First-principles data

Within r2SCAN ΔSCF on r2SCAN+rVV10 geometries, an N atom (bonded to 2 C and Hf) of intact adsorbed Hf(NEtMe)4 on clean AlN(10-10) surface (adsorbate coverage of 0.59 per nm²) (remark: not checked against measurements; partly dissociated, with a bond stretched by over 18%; at best metastable, as a reacted form is lower) is found to have a change in N 1s binding energy from its value for N bonded to 2 C and one Hf in tetrakis(ethylmethylamido)hafnium(IV) vapour of 0.22 eV, an initial-state contribution to the N 1s core-level shift relative to N bonded to 2 C and Hf in gas-phase Hf(NEtMe)4 of 1.20 eV and a screening contribution to the N 1s binding energy shift with respect to N bound to 2 C and Hf in gaseous TEMAH of -0.98 eV.

Within harmonic transition-state theory on rev-vdW-DF2, the reaction H2O* → OH* + H* on Si-terminated PtSi(011) (axes b < a < c) precovered with 15.8 Si per nm² (1.58 nm² cell) (remark: this method missed its lab check on clean surfaces' barriers; the surface itself rearranges; the search may have missed a lower arrangement of the layer) is found to have a log10 k_fwd (s⁻¹) at 200 °C of 12.5, a log10 k_fwd (s⁻¹) at 300 °C of 12.5, a log10 k_fwd (s⁻¹) at 400 °C of 12.5 and a base-10 logarithm of the reactive sticking coefficient at 300 °C of -1.1.

A La atom occupying a vanadium lattice site in V2AlC (vanadium aluminum carbide) (space group P6_3/mmc) was studied in RPBE on r2SCAN geometries (remark: not checked against measurements), where its La impurity formation energy, referenced to bulk La and bulk V equals 4.73 eV.

The band of the bend of CH bonded to two C and Ru (mixed with the C-C stretch of CH bonded to two C and Ru; the 4th highest in wavenumber of 7 such; 6 modes per cell) at the reacting site after the step RuCp2 → Ru(C5H5)* + C5H5* on bare Ru(0001) (1.0 nm² cell) was studied in rev-vdW-DF2 (remark: not checked against measurements; the product may have lower forms), where its I_IR per cell (E ⊥ surface) equals 1.2 km/mol.

Within harmonic transition-state theory on optB88-vdW//rev-vdW-DF2, the step RhF6* + H* → RhF5* + HF* on Rh(111) with a preadsorbed H coverage of 9.9 nm⁻² (simulation cell of 1.01 nm² in the surface plane) (remark: the same calculation in rev-vdW-DF2 missed its lab check on clean surfaces' barriers; the barrier may be too low, as DFT didn't follow the whole path; DFT didn't follow the whole path; may be too fast, as any rise to the separated fragments isn't counted) is found to have a log10 of the forward reaction rate per site in s⁻¹ at unit coverages and 200 °C of 5.0, a log10 of the forward reaction rate per site in s⁻¹ at unit coverages and 300 °C of 6.5 and a log10 of the forward reaction rate per site in s⁻¹ at unit coverages and 400 °C of 7.5.

Within rev-vdW-DF2, Al(CH3)2 coadsorbed with a pre-existing acetylacetonate adlayer (2.5 acac per nm²) on an Al/Sc-terminated Al3Sc(111) slab (2.03 nm² cell, acac: acetylacetonate) (remark: this method missed its lab check on clean surfaces) is found to have a formation energy w.r.t. Al(s) + CH4(g) + H2(g) of 0.07 eV.

A surface Ga atom (bonded to 4 O, and to O of the adsorbate; 1.9 Å below the adsorbate-free surface's top heavy atom) beside the adsorbed product of the step OH* + H2O2 → OOH* + H2O on hydroxylated β-Ga2O3(010), with 5.8 terminal OH and 5.8 bridging OH per nm² (coverage 0.73 per nm²) was studied in r2SCAN ΔSCF on r2SCAN+rVV10 geometries (remark: its lab check passed, but had no case like this; the product may have lower forms), where its Ga 2p3/2 relative binding energy (substrate line set to zero) equals 0.04 eV, its Ga 2p3/2 core-level shift excluding final-state screening, relative to the same line of the substrate equals -0.05 eV and its relaxation contribution to the Ga 2p3/2 chemical shift with respect to the substrate peak equals 0.09 eV.

The recoil ejection of Hf from the surface of initially bare amorphous HfO2, then with 2.5 HCl per nm² added (kick along the outward normal to the Hf atom, which has 5 Hf-O and 2 Hf-Cl bonds to the surface and lies 1.56 Å below the highest atom, 1.19 nm² cell at 0 K, one trajectory after a recoil of 19.06 eV, the departing fragment being the kicked atoms with any ligands that hung on them, less any that have broken away) was studied in r2SCAN molecular dynamics (remark: may be off, as the trajectory didn't conserve energy well; a learned potential made the glass), where its peak binding force on the escaping fragment equals 7.10 eV/Å and its Δz of the departing fragment at the maximum restoring force equals 2.16 Å.